First-principles data

formula, space group, theory, modulus of rigidity (G) [GPa], Young's modulus [GPa]
ferric titanate, No. 12, r2SCAN+U, 50, 132
MnCsSe2, No. 119, r2SCAN, 14, 35
In5TlS8, No. 12, r2SCAN, 18, 47
W10Ta5Hf4, No. 160, r2SCAN, 89, 236
Fe3SrCsO6, No. 29, r2SCAN+U, 23, 61
AlMn2YGe, No. 107, r2SCAN, 50, 125
TiMnO4, No. 31, r2SCAN+U, 125, 318
Cr2CAs, No. 166, r2SCAN, 90, 229
Nb4S5, No. 36, r2SCAN+rVV10, 69, 175
Ru2CuO6, No. 60, r2SCAN+U, 60, 161
Pt2Mn, No. 141, r2SCAN, 89, 232
Cs5InTe4, I222, r2SCAN+rVV10, 4, 10
Li2CaPaF8, I-4, r2SCAN+rVV10, 28, 74
ScFeGe, P-62m, r2SCAN, 73, 181
CoVB4, No. 166, r2SCAN, 209, 507
BeZnCu3O5, No. 8, r2SCAN+U, 37, 103
rocksalt PaAs, -, r2SCAN+rVV10, 64, 165
Ca4Y2Mn3Al9, C2/m, r2SCAN, 51, 120
Mn3VTiZr, No. 186, PBEsol, 44, 124
FeLi2N2, No. 72, PBEsol, 59, 148
Cu6Y5, No. 65, r2SCAN, 15, 43
cubic perovskite SrCrO3, Pm-3m, r2SCAN, 114, 286
Ti3VN4, Pm-3m, PBEsol, 200, 491
SmGdCrNiSi4, Pmmn, r2SCAN, 73, 180
Zr3SiC2, P63/mmc, r2SCAN, 120.2, 294
A-site-ordered perovskite Fe4Cu3CaO12, No. 204, r2SCAN+U, 96, 248
Li5BO4, Pmmn, r2SCAN, 64, 160
CuBe4O5, Imma, r2SCAN+U, 117, 297
LiRbO2, No. 12, r2SCAN, 21, 54
BeCN2, No. 9, r2SCAN, 136, 326
Co2Fe3Sc, No. 191, r2SCAN, 68, 178
nickel(III) oxide, No. 167, r2SCAN, 86.5, 231